Formula & Space group & Case & Theory & Remark & Result \\
\hline
amorphous In-Zn oxide (In:Zn = 1:2) & - & O atom (bonded to 3 In and 1 Zn; 2.17 Å from the defect) at interstitial H (charge +1; as a hydroxyl; nearest metals Zn at 2.4 Å, Zn at 2.5 Å, In at 2.7 Å, In at 2.7 Å and Zn at 3.0 Å) & r²SCAN & not checked against measurements; a learned potential made the glass; without the cell's charged background, about 0.2 eV higher per unit of positive charge; with the core hole its sign may differ & initial-state O 1s binding-energy shift (relative to its element's mean in the defect-free film) 0.27 eV; initial-state O 1s binding-energy shift (relative to the same atom without the defect) 0.03 eV \\
amorphous In-Zn-O with In:Zn = 2:1 & - & O atom (bonded to 3 In; 3.65 Å from the defect) at an O vacancy holding one H (charge -1; as H on metal; the missing O was bonded to 3 In and 1 Zn; nearest metals In at 1.9 Å, In at 2.1 Å, In at 2.6 Å, Zn at 2.7 Å and In at 2.9 Å) & HSE06 on r2SCAN geometries & such values missed their lab check; a learned potential made the glass; it may ionize in a larger cell; metals trap two of the electrons, and in HSE06 such forms are almost never as stable as charge +1 & quadrupole coupling C_Q of ¹⁷O 5.00 MHz \\
(0001)-oriented α-Al$_2$O$_3$ with a hydroxylated surface (15.3 bridging OH sites/nm²) & - & band of the O-H stretch of OH bonded to two Al (mixed with the O-H stretch of weakly hydrogen-bonded OH bonded to two Al; one mode per cell) at the reacting site before the step O-H* + (O)2MoF4* → (O)3MoF3* + HF (earlier: MoF6 binds at O-H and loses F as HF, then the grafted group loses F as HF to another O-H), 1.4 nm² surface cell & GGA-PBEsol & not checked against measurements; rough, from few k-points & infrared intensity (per cell, summed over both in-plane directions) 16 km/mol \\
otherwise chlorine-terminated Ge(001) 2x1 surface & - & reaction GeCl4(g) → GeCl3* + Cl* (dissociative adsorption) at the two atoms of one dimer (bare Ge and bare Ge), 2.56 nm² supercell & rev-vdW-DF2//r2SCAN+rVV10 & not checked against measurements & adsorption energy before reaction (negative if bound) -0.61 eV; reaction energy (from the separated reactants to the product) -1.48 eV \\
O interstitial near the amorphous HfO$_2$/amorphous Al$_2$O$_3$ interface & - & 0.3 Å into the amorphous Al2O3 from interface 2, bonded to 2 Al + 1 Hf at charge 0, bonded to 2 Al + 1 Hf at charge -2, Fermi level at the VBM of amorphous HfO2, against O2 molecules & r²SCAN & one site in one model; includes a wider rearrangement of the stack; the defect moves or rebonds away from this site; not converged with the cell's size; not checked against measurements & formation energy (charge -2) 2.52 eV \\
AlH$_2$(N(CH$_3$)$_2$)* → AlH$_2$* + N(CH$_3$)$_2$* on the Al-terminated NiAl(100) surface & - & - & optB88-vdW//rev-vdW-DF2 & the same calculation in rev-vdW-DF2 missed its lab check & activation barrier from the adsorbed reactant 0.88 eV; energy of the transition state relative to the gas-phase reactant -2.19 eV \\
initially adsorbate-free Mo(100) slab with N added at an areal density of 7.6 nm⁻² & - & recoil ejection of Mo from the surface, kick along the outward normal to Mo, 9 Mo-Mo and 4 Mo-N bonds to the surface, 0.35 Å below the highest atom, 0.79 nm² cell at 0 K, one trajectory at 7.991 eV recoil & r2SCAN molecular dynamics & - & force pulling the Mo back (at 14.45 fs) 2.59 eV/Å; force pulling the Mo back (at 26.89 fs) 2.81 eV/Å; force pulling the Mo back (at 43.38 fs) 3.76 eV/Å; force pulling the Mo back (at 63.03 fs) 2.53 eV/Å; force pulling the Mo back (at 88.29 fs) 1.13 eV/Å; force pulling the Mo back (at 119.17 fs) 0.89 eV/Å \\
O vacancy near the interface of nitrided SiO2 on 4H-SiC(11-20) & - & interface 1, depth 5.3 Å into a-SiO$_2$, 2 silicon neighbors & HISS & one site in one model; one charge is only metastable; the same calculation in HSE06 missed its lab check & transition level above valence band of 4H-SiC (+2/0) -0.12 eV; transition level above valence band of 4H-SiC (+1/0) -0.55 eV \\
pristine TiN(100) & - & C atom (in C3H7O; bonded to 3 H and C; one of 2 alike) of the adsorbed product of the step Ti(OiPr)4 → Ti(OiPr)3* + OiPr*, adsorbate coverage of 0.86 per nm² & r2SCAN ΔSCF on r2SCAN+rVV10 geometries & not checked against measurements; not fully relaxed in its magnetic state; the product may have lower forms; a charge-transfer final state, so the main line may lie higher & core-level C 1s binding-energy shift (relative to C bonded to 3 H and C in gaseous Ti(OiPr)4, after adding the adsorbate-free surface's work function) -1.21 eV; final-state (screening) part of the C 1s shift (relative to C bonded to 3 H and C in gaseous Ti(OiPr)4, after adding the adsorbate-free surface's work function) -1.58 eV \\
ZrSiO4 & I41/amd & vacancy of Zr, net spin 2 μB at charge +2 and 1 μB at charge +1 & HISS & - & mass-weighted displacement ΔQ between the charge states (+2/+1) 2.50 amu^½ Å; largest displacement of an atom between the charge states (+2/+1) 0.19 Å \\
Si(100)-(2×1) with coadsorbed NH$_2$ and H (one pair per dimer, all NH$_2$ along one edge of the dimer row) & - & band of the antisymmetric N-H stretch of NH2 bonded to Hf and Si (one mode per cell) at the reacting site after the step N-H* + Hf(NEtMe)4 → N-Hf(NEtMe)3* + HNEtMe, 1.2 nm² surface cell & rev-vdW-DF2 & the product may have lower forms & mean length of the stretching bonds 1.031 Å \\
B(NH$_2$)$_2$–NHB(NH$_2$)$_2$ cluster model of boron nitride with its B–N bond cleaved by HF plus H$_3$O⁺ in aqueous solution & - & 3 additional explicit water molecules, 1 M preassociated etchant, associative pathway & ωB97M-V/SMD//B3LYP-D4 & this method missed its lab check & electronic energy of the third intermediate relative to the separated reactants (adduct) -139.3 kJ/mol; electronic energy of the fourth transition state relative to the separated reactants (H transfer) -136.3 kJ/mol; electronic energy of the fourth intermediate relative to the separated reactants (adduct) -166.7 kJ/mol; electronic energy of the fifth transition state relative to the separated reactants (B-N breaks) -104.1 kJ/mol; electronic energy of the product complex relative to the separated reactants -228.7 kJ/mol \\
splitting of surface-bound N$_2$H$_4$ into surface-bound NH$_2$NH and H on the ruthenium (10-15) surface already carrying 1.8 ethylcyclopentadienyl ligands per square nanometer & - & supercell area of 1.69 nm² & optB88-vdW//rev-vdW-DF2 & the same calculation in rev-vdW-DF2 missed its lab check on clean surfaces' barriers; the clean surface's cell may differ in width & energy of the transition state less that on the clean surface, both relative to the gas 0.47 eV \\
pristine (010) surface of β-Ga$_2$O$_3$ & - & ordered monolayer of the alcohol C12H26O (R-OH → RO* + H*, R = dodecyl, H* on a surface anion), molecules packed at 2.91 per nm², 2 to a cell & optB88-vdW on rev-vdW-DF2 geometries & this kind of calculation missed its lab check; such changes were mostly too negative & change in work function on coating (the step in the vacuum level, with no band bending) -1.36 eV \\
gas-phase protolysis Cu(acac)2 + (CH3)2NNH2 → Cu(CH3N(CH3)NH)(acac) + Hacac & - & Hacac: acetylacetone (enol), acac: acetylacetonate & transition-state theory with Eckart tunneling on ωB97M-V//ωB97X-D3(BJ) & this method missed its lab check on rates & log10 of the reaction probability per collision (100 °C, high-pressure limit) -12.0; log10 of the reaction probability per collision (200 °C, high-pressure limit) -10.7; log10 of the reaction probability per collision (300 °C, high-pressure limit) -9.9; log10 of the reaction probability per collision (400 °C, high-pressure limit) -9.2 \\
amorphous Ga-Zn-O with Ga:Zn = 5:1 & - & O atom (neighbours Ga at 1.85 Å (which has 4 O), Ga at 2.02 Å (4 O), Ga at 2.06 Å (5 O), Ga at 2.13 Å (6 O)), defect-free quenched configuration #8, spectral broadening 1 eV, measured ZnO peak used as the energy calibration standard & r2SCAN with a full core hole & such values missed their lab check; a learned potential made the glass & onset of the O K-edge absorption (where the cross-section reaches 0.25 Mb) 533.20 eV; centroid of the O K-edge absorption (over 528 to 548 eV) 538.74 eV; peak energy of the O K-edge absorption (1st of 3 peaks) 534.7 eV; peak energy of the O K-edge absorption (2nd of 3 peaks) 538.6 eV; peak energy of the O K-edge absorption (3rd of 3 peaks) 542.2 eV \\
a 4-atom In cluster on monolayer MoTe2 & - & lowest form found, unreacted with the surface & GGA-PBEsol & the same calculation in r2SCAN+rVV10 missed its lab check & binding energy per atom against isolated adatoms (positive if bound) 0.57 eV; energy to detach one atom as an isolated adatom 1.25 eV; binding energy per atom against free atoms (positive if bound) 1.86 eV; energy to split into adsorbed clusters of 2 and 2 atoms 1.55 eV \\
reactant complex (RC) for the insertion reaction IrH(PF$_3$)$_4$ + SiH$_2$ → Ir(SiH$_3$)(PF$_3$)$_4$ in the gas phase & - & 2S+1 = 1 & ωB97X-D3(BJ) & - & Ir-H distance (bond that the reaction breaks) 1.62 Å; Ir-H Mayer bond order (bond that the reaction breaks) 0.70; Ir-Si distance (bond that the reaction forms) 2.76 Å; Ir-Si Mayer bond order (bond that the reaction forms) 0.44; Si-H distance (bond that the reaction forms) 3.34 Å; Si-H Mayer bond order (bond that the reaction forms) 0.00 \\
a shorted capacitor of polar (Pca21) ZrO2 (001) between Co-ended CoSi2(001) electrodes & - & 8 cation planes thick, fluorite-type CoSi2 strained to fit the film, abrupt single-domain model, polarization counted from cubic fluorite, polarized from bottom to top, with one O moved from the film's outermost layer into the electrode at the bottom interface, one per 53 Å², neutral cell, planes counted from the interface that the polarization points away from & r2SCAN+rVV10 & not checked against measurements & defect-induced band shift relative to the Fermi level in cation plane 7 -0.04 eV; defect-induced band shift relative to the Fermi level in cation plane 8 0.00 eV \\
first saddle point on the reaction path for W–O bond rupture by HF in water-solvated WO$_2$(OH)-OWO$_2$OH (cluster model for WO$_3$) & - & 2 further explicit waters, etchant at 1 mol/L, a path on which the metal first binds the new group; at this point: W-F forms and H transfer & B3LYP-D4/C-PCM & - & W-O distance (bond to the leaving group) 1.883 Å; magnitude of the imaginary frequency 300 cm-1; W-F distance (forming bond) 2.391 Å; angle between the forming bond and the bond to the leaving group 78 degrees \\
reactant adduct of the vapor-phase abstraction step YCl$_3$ + CH$_3$ → YCl$_2$ + CH$_3$Cl & - & in the doublet electronic state & PW6B95-D3(BJ)//ωB97X-D3(BJ) & not checked against measurements & enthalpy at 298 K relative to the separated reactants -49.9 kJ/mol \\
amorphous In-Ga-O with In:Ga = 1:5 & - & O atom (bonded to 3 Ga; 2.98 Å from the defect) at an O vacancy holding one H (charge +1; as H on metal; the missing O was bonded to 3 Ga; nearest metals Ga at 2.0 Å, Ga at 2.1 Å, Ga at 2.2 Å, In at 3.5 Å and In at 3.7 Å) & LAK on r2SCAN geometries & such values missed their lab check; a learned potential made the glass & quadrupole coupling C_Q of ¹⁷O 6.06 MHz \\
amorphous Ga-Zn-O with Ga:Zn = 2:1 & - & Ga atom (neighbours O at 1.80, 1.88 and 1.99 Å; H at 1.79 Å; nearest metal Zn at 2.70 Å; 1.7 Å from the defect) at an O vacancy holding one H (charge 0; as H on metal; the missing O was bonded to 3 Ga; nearest metals Ga at 1.7 Å, Ga at 2.0 Å, Ga at 2.0 Å, Zn at 3.5 Å and Ga at 3.5 Å) & r²SCAN & not checked against measurements; a learned potential made the glass; this method's Ga and In couplings were 30 to 70% too small in two measured radicals; the isotropic part lacks core polarization; this form is never the stable one in HSE06 & isotropic ⁶⁹Ga hyperfine coupling 540 MHz; principal ⁶⁹Ga hyperfine value (smallest in size) 511 MHz; principal ⁶⁹Ga hyperfine value (middle in size) 515 MHz; principal ⁶⁹Ga hyperfine value (largest in size) 593 MHz \\
B1-MgO/B1-ZnO (111) superlattice & - & 2 + 1 cation planes per period, cell relaxed to zero stress, P-3m1 & r2SCAN+rVV10 & not checked against measurements & effective coordination number of Zn 6; largest displacement of Zn from its ideal site 0.00 Å; largest displacement of O from its ideal site 0.04 Å \\
indium phosphide InP & F-43m & Cu_In at the P core of the 90° Shockley partial dislocation, Burgers vector 1/6⟨112⟩, line along ⟨110⟩, glide plane (111), core structure: glide set, with the double-period reconstruction, one defect per 16.7 Å of line & r²SCAN & this method missed its lab check in Si; includes the potential of a charged line, which depends on the cell & binding energy to the dislocation (positive if they attract, Fermi level 0.49 eV above the valence band) 0.86 eV; binding energy to the dislocation (positive if they attract, Fermi level 1.03 eV above the valence band) 0.88 eV \\
B1-MgO/B1-ZnO (111) superlattice & - & alternating 3 and 1 cation layers, zero stress, space group R-3m, pseudocubic axes with a ≤ b ≤ c & PBEsol on r2SCAN+rVV10 geometries & not checked against measurements & mean Born effective charge of O along a -2.06 e; mean Born effective charge of O along b -2.06 e; mean Born effective charge of O along c -2.06 e \\
HfO2 & Pca21 & C on O's site next to a vacancy of O, charge +3, spin 1/2, on the O site with 3 Hf at a mean 2.10 Å and the O site with 4 Hf at a mean 2.18 Å, about C1 symmetry, nucleus: O with 3 Hf at 2.03 to 2.14 Å, 2.66 Å from the atom with the most spin & r2SCAN on HSE06 geometries & the electron may be partly the host's own & quadrupole coupling eQVzz/h of ¹⁷O 1.81 MHz; net spin on the atom (in its Voronoi cell) 0.039 electrons \\
aluminum nitride AlN & - & sodium incorporated on the aluminum sublattice (NaAl), M$_{tot}$ = 3 μ_B at q = +1, M$_{tot}$ = 2 μ_B at q = 0 & HISS & the spin is unsure; from an extrapolated curve; such barriers missed their lab check, and real ones can be far lower & classical capture barrier from the configuration-coordinate curves (hole capture at charge 0) 0.10 eV \\
single Sn atom adsorbed on clean orthorhombic NiSi(010) (Pnma axes, b shortest) & - & - & r2SCAN+rVV10 & probably depends on the cell's size; the thin slab distorts; the surface is metastable, as it has a lower form & distance to the nearest Ni atom (at its lowest site) 2.60 Å; height above the clean surface's outermost atom (at its lowest site) 1.39 Å; Bader charge (at its lowest site) 0.40 e; magnitude of its Hirshfeld spin moment (at its lowest site) 0.00 μB \\
bare β-Si3N4(0001) & - & N atom (bonded to 2 C and Zr) of intact adsorbed Zr(NEtMe)4, coverage 0.67 per nm² & r2SCAN on r2SCAN+rVV10 geometries & the surface is metastable, as it has a lower form; partly dissociated, with a bond stretched by over 18% & Bader charge of N (ground state) -1.28 e; Bader charge of N (with the core hole, counting its charge) -1.20 e; adsorbate's gain of Bader electrons with the core hole (which overstates the charge transfer) 0.28 \\
SiHCl$_3$* → SiCl$_3$* + H* on Si-terminated ZrSi$_2$(021) (c < a < b) & - & - & r2SCAN+rVV10//rev-vdW-DF2 & not checked against measurements & reaction energy (each species adsorbed separately) -1.43 eV \\
m-HfO$_2$(001) on a-SiO$_2$ & - & Si atom (bonded to 1 H at 1.50 Å and 3 O at 1.61 to 1.63 Å; bonded to the added H; 1.1 Å into the amorphous SiO2 from the interface) at interstitial H (charge -1; 0.5 Å into the amorphous SiO2 from the interface) in a stack & HSE06 ΔSCF & atoms' shifts narrowly missed their lab check; one small model of the interface; the frozen core made Si's shifts 12% too large in test molecules & core-level Si 2p binding-energy shift (relative to the mean line inside the amorphous SiO2 without the defect) -0.97 eV \\